Calculated properties

| compound | space group | theory | work function Φ [eV] |
|---|---|---|---|
| LiCs4SiO4(120) slab | P-4 | PBE | 1.49 |